DFT results

At the DFT-r2SCAN level, Ni3Cu2Pt (space group C2/m) shows a volumetric mass density of 11.74 g cm⁻³, an avg. NN distance r_NN of 2.539 angstrom, a cell length a of 4.414 angstrom, a b-axis length of 7.656 angstrom, a lattice constant c of 4.414 angstrom and a conventional-cell β of 109.1 deg. At the DFT-r2SCAN level, zinc-blende GaAs (space group F-43m) (+2% biaxial strain in the (110) plane) shows a volumetric mass density of 5.121 g cm⁻³, an avg. NN distance r_NN of 2.467 angstrom, a shortest center-to-vertex distance in the Ga coordination polyhedron of 2.467 angstrom, a longest Ga bond length in the first coordination shell of 2.492 angstrom and a strain perpendicular to the (110) plane of -0.927 %. In the lab, unstrained GaAs (F-43m) shows a density of 5.31 g/cm³ (crystalline). At the DFT-r2SCAN level, Pb4ZnS5 (space group I-4m2) shows a volumetric mass density of 5.557 g cm⁻³, an avg. NN distance r_NN of 2.712 angstrom, a cell length a of 4.294 angstrom, a lattice constant c of 34.18 angstrom and an average nearest-neighbor distance at the 4-coordinate Pb site of 2.839 angstrom. According to DFT-r2SCAN, ScTiCu4SiAl (space group P4/mmm) has a volumetric mass density of 6.143 g cm⁻³, an avg. NN distance r_NN of 2.596 angstrom, a cell length a of 4.217 angstrom, a lattice constant c of 6.111 angstrom and an average nearest-neighbor distance at the 8-coordinate Si site of 2.621 angstrom. At the DFT-r2SCAN level, Mo2Ru (space group P-3m1) shows a volumetric mass density of 10.78 g cm⁻³, an avg. NN distance r_NN of 2.647 angstrom, a cell length a of 4.379 angstrom, a lattice constant c of 5.434 angstrom and an average nearest-neighbor distance at the 8-coordinate Mo site of 2.691 angstrom. According to DFT-r2SCAN, La2B3C (space group Imm2) has a volumetric mass density of 6.920 g cm⁻³, an avg. NN distance r_NN of 2.139 angstrom, a cell length a of 3.164 angstrom, a b-axis length of 8.942 angstrom, a lattice constant c of 5.465 angstrom and an average nearest-neighbor distance at the 12-coordinate La site of 2.886 angstrom. At the r2SCAN+D3(BJ) level, Na2Bi2O2SSe (space group P4mm) shows a volumetric mass density of 6.705 g cm⁻³, an avg. NN distance r_NN of 2.523 angstrom, a cell length a of 4.017 angstrom, a lattice constant c of 9.314 angstrom and an average nearest-neighbor distance at the 8-coordinate Na site of 2.790 angstrom. According to DFT-r2SCAN, ZrTiFe2 (space group P4/mmm) has a volumetric mass density of 7.328 g cm⁻³, an avg. NN distance r_NN of 2.615 angstrom, a cell length a of 3.048 angstrom, a lattice constant c of 6.115 angstrom and an average nearest-neighbor distance at the 8-coordinate Ti site of 2.585 angstrom. At the DFT-PBEsol level, EuRhGa (space group P4/nmm) shows a volumetric mass density of 8.550 g cm⁻³, an avg. NN distance r_NN of 2.691 angstrom, a cell length a of 4.278 angstrom, a lattice constant c of 6.888 angstrom and an average nearest-neighbor distance at the 9-coordinate Eu site of 3.134 angstrom. At the DFT-r2SCAN level, YTi3B8 (space group P6/mmm) shows a volumetric mass density of 4.675 g cm⁻³, an avg. NN distance r_NN of 1.976 angstrom, a cell length a of 6.200 angstrom, a lattice constant c of 3.404 angstrom, an Y–neighbour distance averaged over the 12 closest atoms of 2.513 angstrom and a Ti–neighbour distance averaged over the 12 closest atoms of 2.456 angstrom. At the DFT-r2SCAN level, MgTa2C (space group P63/mmc) shows a volumetric mass density of 10.57 g cm⁻³, an avg. NN distance r_NN of 2.400 angstrom, a cell length a of 3.112 angstrom, a lattice constant c of 14.91 angstrom and an average nearest-neighbor distance at the 3-coordinate Ta site of 2.171 angstrom. At the DFT-r2SCAN level, YCuSn (space group P4/nmm) shows a volumetric mass density of 6.826 g cm⁻³, an avg. NN distance r_NN of 2.800 angstrom, a cell length a of 4.419 angstrom, a lattice constant c of 6.757 angstrom and an average nearest-neighbor distance at the 10-coordinate Y site of 3.126 angstrom. At the DFT-r2SCAN level, Sc2Zn4AlGa3 (space group C222) shows a volumetric mass density of 5.791 g cm⁻³, an avg. NN distance r_NN of 2.533 angstrom, a cell length a of 5.554 angstrom, a b-axis length of 10.95 angstrom, a lattice constant c of 5.542 angstrom and an average nearest-neighbor distance at the 16-coordinate Sc site of 3.186 angstrom. At the DFT-r2SCAN level, Ti3C2 (space group P-3m1) shows a volumetric mass density of 4.612 g cm⁻³, an avg. NN distance r_NN of 2.097 angstrom, a cell length a of 3.088 angstrom, a lattice constant c of 7.308 angstrom and a mean distance between the Ti site and its first-shell neighbors of 2.136 angstrom. According to r2SCAN+rVV10, W2O2I7Br (space group P1) has a volumetric mass density of 6.226 g cm⁻³, an avg. NN distance r_NN of 2.408 angstrom, a cell length a of 7.178 angstrom, a b-axis length of 7.223 angstrom, a lattice constant c of 7.571 angstrom and a mean nearest-neighbor distance d_NN(Br) of 2.478 angstrom. At the DFT-HSE06 level, In2PSb (space group Cm) shows a volumetric mass density of 5.288 g cm⁻³, an avg. NN distance r_NN of 2.627 angstrom, a cell length a of 14.55 angstrom, a b-axis length of 4.395 angstrom, a lattice constant c of 7.629 angstrom and a conventional-cell β of 100.1 deg.